Computed values

| Formula | Space group | Method | Result |
|---|---|---|---|
| Ni2 Rh3 W1 | Cmmm, #65 | r²SCAN | 5d-projected local density of states at the Fermi level per eV per tungsten atom 0.64; 3d-projected local density of states at the Fermi level per eV per nickel atom 0.77; 4d-projected local density of states at the Fermi level per eV per rhodium atom 0.67 |
| Cu1 Sc3 Zn3 | Imm2, #44 | r²SCAN | 3d-projected local density of states at the Fermi level per eV per scandium atom 1.08; 3d-projected local density of states at the Fermi level per eV per copper atom 0.094; 3d-projected local density of states at the Fermi level per eV per zinc atom 0.013 |
| Al2 Fe1 Rh1 | P4/mmm, #123 | r²SCAN | 3d-projected local density of states at the Fermi level per eV per iron atom 0.92; 4d-projected local density of states at the Fermi level per eV per rhodium atom 0.17; 3p-projected local density of states at the Fermi level per eV per aluminum atom 0.17 |
| Ga4 La2 Pt3 Sc1 | P-4m2, #115 | r²SCAN | 5d-projected local density of states at the Fermi level per eV per lanthanum atom 0.65; 4f-projected local density of states at the Fermi level per eV per lanthanum atom 0.11; 3d-projected local density of states at the Fermi level per eV per scandium atom 0.99; 5d-projected local density of states at the Fermi level per eV per platinum atom 0.28; 4s-projected local density of states at the Fermi level per eV per gallium atom 0.046; 4p-projected local density of states at the Fermi level per eV per gallium atom 0.52 |
| Ni1 P4 V3 | Pm, #6 | r²SCAN | 3d-projected local density of states at the Fermi level per eV per vanadium atom 0.60; 3d-projected local density of states at the Fermi level per eV per nickel atom 0.41; 3p-projected local density of states at the Fermi level per eV per phosphorus atom 0.091 |
| Pd2RuSe2 | Ibam | r²SCAN | 4d-projected local density of states at the Fermi level per eV per palladium atom 0.25; 4d-projected local density of states at the Fermi level per eV per ruthenium atom 0.73; 4p-projected local density of states at the Fermi level per eV per selenium atom 0.18 |
| As6 Mg1 Sc5 | C2/m, #12 | r²SCAN | 3d-projected local density of states at the Fermi level per eV per scandium atom 0.13; 4s-projected local density of states at the Fermi level per eV per arsenic atom 0.003; 4p-projected local density of states at the Fermi level per eV per arsenic atom 0.29 |
| Ag2 Br8 Na1 Sb1 | P2/m, #10 | r²SCAN+rVV10 | 4d-projected local density of states at the Fermi level per eV per silver atom 0.59; 5s-projected local density of states at the Fermi level per eV per antimony atom 0.47; 5p-projected local density of states at the Fermi level per eV per antimony atom 0.024; 4p-projected local density of states at the Fermi level per eV per bromine atom 0.54 |